Simulation summary

At the PBEsol level, a neutral Si-on-Pd antisite (next to 4 Ge, 4 Ni, 4 Pd and 1 Si) in Pd2Ni2GeSi (P4mm) (24-atom cell) shows an average DOS within approximately ±0.4 eV of the Fermi level of 0.355 states/eV per atom.
At the MACE-MPA-0 (machine-learned potential) level, Ca<sub>3</sub>RhIn<sub>3</sub>Ge<sub>2</sub> (P-62m) shows a G<sub>Hill</sub> of 33.47 GPa, a Hill Young's modulus E<sub>H</sub> of 84.15 GPa, an elastic stiffness c11 of 95.51 GPa, an elastic stiffness c12 of 34.48 GPa, an elastic stiffness c13 of 41.81 GPa and an elastic stiffness c33 of 92.98 GPa.
According to HSE12s, the (0001) surface of Sc4Ir2Rh (R-3m) (7.3 Å film) has an average DOS within approximately ±0.2 eV of the Fermi level of 0.569 states/eV per atom.
At the HSE06 level, an epsilon1-copper germanide(001) slab (13.5 Å thin film) (remark: doubtful) shows a workfunction of 4.54 eV. In experiments on Cu3Ge (ε1 (orthorhombic), Pmmn), the work function is 4.47 eV (film, epitaxial on c-plane sapphire, twinned, average over surface, KPFM).
According to r2SCAN+rVV10, Co substituting for Ir in V<sub>6</sub>IrNi (Pm-3) (1-in-4 replacement) has an average DOS within approximately ±0.4 eV of the Fermi level of 0.993 states/eV per atom.
According to HSE06, a neutral vacant Mg site (next to 2 La, 8 Mg and 2 Zn) in Mg<sub>4</sub>LaZn (Pmma) (24-site supercell, all Δμ = 0 relative to the elemental phases) (remark: doubtful: it includes the strain energy of another functional's geometry) has a defect formation enthalpy ΔH<sub>f</sub> of 1.27 eV.
According to Stillinger-Weber (force field), triclinic Zn4Cd6SeSTe8 (P1) has an isotropic aggregate V<sub>S</sub> of 2.007 km/s and a θ<sub>D</sub> from elastic constants of 214.9 K.
At the HSE06 level, a freestanding sheet of manganese disulfide (MnS<sub>2</sub>) (P6<sub>3</sub>mc) (layer number N = 1) shows a max. atomic spin moment m<sub>s</sub> of 3.337 μ_B.
At the r²SCAN level, In substituting for Ga (site 2 of 3) in Ga<sub>5</sub>AlSb<sub>6</sub> (Pmm2) (1-in-10 replacement) shows a substitution energy E<sub>sub</sub> of 0.09 eV.
According to r2SCAN+rVV10, a freestanding sheet of AlSiTe (R-3m) (2 layers thick) has an energy of cleavage of 0.25 J m⁻².
According to r²SCAN, Pb substituting for Al in rhombohedral perovskite lanthanum aluminate (with 12.5% lead) has a net spin magnetic moment per cell of 1 μ_B and a max. atomic spin moment m<sub>s</sub> of 0.226 μ_B.
At the HSE06 level, a Ta<sub>6</sub>W<sub>5</sub>Ru(001) slab (Immm) (6.8 Å thin film) (remark: doubtful: it includes the strain energy of another functional's geometry) shows an E<sub>surf</sub> of 3.53 J m⁻².
At the PBEsol level, the (100) surface of SrMoNiP2 (I-4m2) (3.9 Å film) shows an average nearest-neighbor distance of 2.384 Å, a film thickness measured between the outermost atomic centers of 4.105 Å and a min. internuclear distance of 2.183 Å.
At the PBEsol level, Cu substituting for Pt (next to 3 Al and 5 Ru) in Ru<sub>3</sub>Pt<sub>4</sub>NiAl<sub>4</sub> (Cm) (1-in-12 replacement) shows an average DOS within approximately ±0.4 eV of the Fermi level of 0.748 states/eV per atom.
According to PBEsol, the (11-20) surface of HfZr2NbN4 (R-3m) (4.8 Å film) has an E<sub>surf</sub> of 2.88 J m⁻².
According to optB88-vdW, Zr substituting for Sc in ScIrRh<sub>6</sub> (Fm-3m) (1-in-4 replacement) (remark: doubtful: it includes the strain energy of another functional's geometry) has a substitution energy E<sub>sub</sub> of 0.13 eV.
At the MACE-MPA-0 (machine-learned potential) level, PdAuNiSn2 (P3m1) shows a V/N of 18.7 Å³ per atom.
According to HISS+SOC, a KHBr<sub>2</sub>(100) slab (I4/mcm) (14.5 Å thin film) has an electron affinity of 1.76 eV.
At the HSE06+D3 level, a freestanding sheet of Mo<sub>2</sub>S<sub>2</sub>SeTe (C2/m) (3 layers thick) (remark: doubtful) shows an ionization potential of 5.01 eV.
At the HSE06 level, the (001) surface of BaMoO4 (P21/m) (7.5 Å film) shows an E<sub>surf</sub> of 0.23 J m⁻².
According to HISS, the (100) surface of CsAuSe3 (C2/c) (9.1 Å film) has a theoretical minimum direct band gap of 2.531 eV.
According to HSE06, a neutral vacant Nb site in NbV<sub>2</sub> (Fd-3m) (cell size N<sub>atoms</sub> = 24) (remark: doubtful: the average over energy may be far from the value at the Fermi level itself, and can even change the other way) has an average DOS within approximately ±0.4 eV of the Fermi level of 0.840 states/eV per atom.
At the r²SCAN level, Cd substituting for Sn in CaZnSn (F-43m) (1-in-8 replacement) shows a length of lattice vector a of 6.677 Å, an avg. dopant–NN distance (4 neighbors) of 2.866 Å and a change in average atomic volume of 0.757 %.
At the SG4 level, Zr2NiPt (Pmc21) shows a V/N of 17.6 Å³ per atom.